First-principles data

Calculations on dissolved Mn in Mo3Al (space group Pm-3n) (rich limits set by the pure elements or spontaneous vacancies, ignoring other compounds) with optB86b-vdW on r²SCAN geometries (remark: the same calculation in r2SCAN missed its lab check; this route is in doubt) yield an equilibrium activation energy of diffusion by Mo vacancies, from its most stable site (Mo-rich) of 6.17 eV and an equilibrium activation energy of diffusion by Mo vacancies, from its most stable site (Al-rich) of 5.75 eV.